First-principles data

Task: estimate the PBEsol+DMFT result for a Hf-for-Ca substitution in orthorhombic dicalcium cuprate (Immm) (1-in-10 replacement).
Answer: largest local d moment surviving at long times in the paramagnet 0.020 Bohr magnetons and instantaneous d-shell moment (maximum over sites) 0.273 Bohr magnetons

Task: estimate the DFT-r2SCAN result for a Ga-for-In substitution (site 3 of 4) in monoclinic In4Al4P7As (Pm) (1-in-8 replacement).
Answer: substitution energy -0.27 eV

Task: estimate the HSE12 result for the (001) surface of orthorhombic TiTaMo2 (Cmcm) (9.0 Å thick film).
Answer: workfunction 4.78 eV

Task: estimate the MACE-MPA-0 (machine-learned potential) result for cubic Sb5Se8 (F-43m).
Answer: lowest zone-center optical phonon frequency (negative if imaginary) 37.95 cm-1

Q: What does PBEsol+D3(BJ) give for a nanosheet of rhombohedral La2GeI2 (R-3m) (1L)?
A: The E_vac − E_CBM is 4.57 eV.

Task: estimate the DFT-PBEsol result for the (110) surface of tetragonal Nb4Mn5Al (P4/mmm) (8.6 Å thick film).
Answer: DOS within ~0.2 eV of EF 0.920 states/eV per atom, electron spin polarization in an energy window around EF -34.35 % and largest on-site spin moment 2.099 Bohr magnetons

Task: estimate the DFT-r2SCAN result for neutral antisite Mn on the Sc sublattice in monoclinic Sc2MnNi2 (C2/m) (calculated in a cell of 30 atoms).
Answer: mean outward relaxation of the nearest neighbours around the defect -0.032 Å and maximum atomic displacement in the host lattice 0.066 Å

Q: What does PBEsol+DMFT give for beta-cobalt?
A: The largest local d moment surviving at long times in the paramagnet is 0.601 Bohr magnetons, the instantaneous d-shell moment (maximum over sites) is 1.575 Bohr magnetons and the ratio of the quasiparticle effective mass to the band mass is 1.967.

Q: What does DFT-HSE06 give for the (110) surface of LaRu2AlO6 (Pmn21) (8.9 Å film) (remark: doubtful: it includes the strain energy of another functional's geometry)?
A: The surface energy is 0.99 J/m².

Task: estimate the optB86b-vdW result for a neutral O vacancy defect (site 1 of 2) in rhombohedral Ge2HfTiO6 (R3m) (40-atom supercell, referenced to the pure elements) (remark: doubtful: it includes the strain energy of another functional's geometry).
Answer: defect formation energy 5.30 eV

Task: estimate the DFT-HSE06 result for the (110) surface of tetragonal CsRb4Br5 (I4/mmm) (13.9 Å thick film).
Answer: surface energy 0.09 J/m²

Q: What does DFT-HSE06 give for a neutral Si vacancy defect (site 5 of 5) in hexagonal GeSi5 (P-6m2) (calculated in a cell of 48 atoms) (remark: doubtful: the cell, or its vacuum, may be too small for this result)?
A: The mean outward relaxation of the nearest neighbours around the defect is 0.199 Å and the maximum atomic displacement in the host lattice is 0.864 Å.

Q: What does DFT-PBEsol give for a neutral Pb vacancy defect (site 2 of 7) in orthorhombic Pb7S5SeTe (Imm2) (28-atom supercell, referenced to the pure elements)?
A: The defect formation energy is 2.10 eV.

Q: What does DFT-HSE06 give for the (11-20) surface of rhombohedral La2Zr3Zn2 (R3m) (7.6 Å thick film)?
A: The computed bandgap is 0.00 eV.

Task: estimate the DFT-r2SCAN result for cubic HfIrCoZn (F-43m).
Answer: DOS within ~0.4 eV of EF 0.317 states/eV per atom

Task: estimate the DFT-r2SCAN result for an Al-for-Ni substitution (site 3 of 3) in tetragonal VPd4Ni3Ge4 (P-4m2) (1-in-12 replacement).
Answer: substitution energy 1.13 eV

Q: What does r2SCAN50 give for a neutral Hg vacancy defect (site 1 of 2) in monoclinic Hg3ZrSe2Cl6 (P2_1/c) (calculated in a cell of 24 atoms) (remark: doubtful)?
A: The computed largest gap near EF is 4.846 eV.

Q: What does DFT-PBEsol give for orthorhombic RbKPtTe2 (Imm2) (remark: doubtful)?
A: The hole conductivity effective mass (directional harmonic mean) is 1.574 m0.

Task: estimate the DFT-PBEsol result for rhombohedral Pu2Zn3Ga (R-3m).
Answer: calculated density 11.70 g/cm^3, average nearest-neighbor distance ⟨dNN⟩ 2.790 Å, a-axis length 5.258 Å, cell length c 13.40 Å, average distance between Zn and its 6 nearest neighbours 2.653 Å and average distance between Ga and its 6 nearest neighbours 2.701 Å

Q: What does DFT-PBEsol give for the (110) surface of AuZn4Ga (P4/mmm) (4.8 Å film) (remark: doubtful)?
A: The DOS within ~0.2 eV of EF is 0.401 states/eV per atom.

Q: What does EV93 give for the (11-20) surface of hexagonal V4AuAlC2 (P-6m2) (4.3 Å thick film)?
A: The workfunction is 3.75 eV.

Task: estimate the DFT-r2SCAN result for monoclinic RaCuB2O5 (C2).
Answer: computed largest gap near EF 1.736 eV and computed E_LUMO − E_HOMO 1.571 eV

Task: estimate the rev-vdW-DF2 result for a neutral Pt-on-Te antisite (site 2 of 2) in Pt3S2Se2Te2 (P3m1) (36-atom cell, from the pure elements).
Answer: defect formation energy 1.05 eV

Task: estimate the DFT-r2SCAN result for a Li-for-Ni substitution (next to 6 Fe, 2 Mn, 3 Ni and 1 Pt) in monoclinic MnFe2PtNi2 (Pm) (12.5% Li doping).
Answer: DOS within ~0.4 eV of EF 0.583 states/eV per atom, electron spin polarization in an energy window around EF -54.19 %, total spin magnetic moment of the cell 46.41 Bohr magnetons and largest on-site spin moment 3.867 Bohr magnetons

Task: estimate the DFT-HSE06 result for the (110) surface of tetragonal YNb2Ru3 (P4/mmm) (6.7 Å thick film) (remark: doubtful: it includes the strain energy of another functional's geometry).
Answer: surface energy 2.11 J/m²

Task: estimate the DFT-PBEsol result for rhombohedral LiFeHf2O6 (R3).
Answer: G_VRH 59.91 GPa, isotropic Young's modulus in the Voigt–Reuss–Hill (VRH) scheme 157.1 GPa, stiffness matrix element C11 257.3 GPa, stiffness matrix element C12 120.5 GPa, stiffness matrix element C13 74.30 GPa and stiffness matrix element C33 211.7 GPa

Q: What does r2SCAN+SOC give for the (010) surface of orthorhombic Au6Ag2Ge (Cmmm) (21.1 Å thick film)?
A: The surface energy is 1.02 J/m².

Task: estimate the HISS result for the (010) surface of orthorhombic Ti2CrCN2 (Immm) (8.3 Å thick film).
Answer: computed bandgap 0.00 eV

Q: What does DFT-HSE06 give for a (001) film of AgBS2 (about 9 Å thick (on the ordered crystal's own axes), with O for the outermost S)?
A: The IP is 6.91 eV.

In the lab, undoped Cu2ZnSnSe4 (I-4) shows a band gap of 1.0 eV (direct).
Task: estimate the DFT-HSE06 result for Ni substituting for Sn in kesterite Cu2ZnSnSe4 (I-4) (1 in 5).
Answer: computed largest gap near EF 0.333 eV, computed E_LUMO − E_HOMO 0.000 eV, total spin magnetic moment of the cell 2.002 Bohr magnetons and largest on-site spin moment 1.512 Bohr magnetons

Task: estimate the revTPSS result for a neutral K vacancy defect in cubic K2LaRuO6 (Fm-3m) (30-atom supercell, referenced to the pure elements) (remark: doubtful: it includes the strain energy of another functional's geometry).
Answer: defect formation energy 3.74 eV

Task: estimate the DFT-HSE06 result for the (010) surface of GeSi3C3Sn (Amm2) (17.2 Å film) (remark: doubtful: it includes the strain energy of another functional's geometry).
Answer: surface energy 1.56 J/m²